Simulation summary

1. Sr₃V₂O₈ (R3̄m), substitutional Ni on the vanadium site, on 1 of 4 sublattice sites: r2SCAN meta-GGA (remark: doubtful: the cell's symmetry or starting geometry may have kept it from a lower structure) mean dopant-site bond length (CN = 4) 1.750 angstrom
2. BaAg₃Te₃ (R3̄), substitutional I on the Te site, on 1 of 12 sublattice sites: r2SCAN meta-GGA (remark: doubtful: a label or description may not fit the structure that was computed) mean dopant-site bond length (CN = 4) 3.301 angstrom
3. InAlN₂ (Cm), substitutional B on the Al site (site 2 of 3), on 1 of 8 sublattice sites: r2SCAN meta-GGA (remark: doubtful: a label or description may not fit the structure that was computed) mean dopant-site bond length (CN = 4) 1.815 angstrom
4. Hg2Zn5S6Te (R3m), F substituting for S (site 2 of 6), 1 in 18: r2SCAN meta-GGA (remark: doubtful: the result may have an error that comes from the set-up or the analysis) mean dopant-site bond length (CN = 4) 2.756 angstrom
5. alpha-quartz GeO₂ (P3₁21), substitutional Te on the Ge site, on 1 of 9 sublattice sites: HSE06 hybrid DFT mean dopant-site bond length (CN = 4) 1.950 angstrom, per-atom volume change ΔV/V0 4.630 %
6. Fe₂O₃ (R3̄c), substitutional Ge on the O site, on 1 of 24 sublattice sites: GGA-PBEsol mean dopant-site bond length (CN = 4) 2.190 angstrom, per-atom volume change ΔV/V0 8.766 %
7. MgCd₆ZnSe₈ (I4̄m2), substitutional As on the Se site (next to 3 Cd and 1 Mg), on 1 of 16 sublattice sites: r2SCAN meta-GGA mean dopant-site bond length (CN = 4) 2.604 angstrom, per-atom volume change ΔV/V0 0.038 %
8. Hg₂OCl (P1̄), substitutional N on the O site, on 1 of 8 sublattice sites: r2SCAN meta-GGA (remark: doubtful: the result may have an error that comes from the set-up or the analysis) mean dopant-site bond length (CN = 4) 2.387 angstrom